Formula; Symmetry; Functional; Frequency of the lowest Γ-point optical mode (negative values denote imaginary frequencies) [1/cm]
BaZrO2Se; P4/mmm; PET-MAD-S 1.6 (machine-learned potential); -107.9